Computed values

| Formula | Symmetry | Method | Direction-averaged hole mass m$_h$ (harmonic mean) [m_0] |
|---|---|---|---|
| Sr$_2$AlNbO$_6$ | P4/mmm, no. 123 | r2SCAN+rVV10 | 1.266 |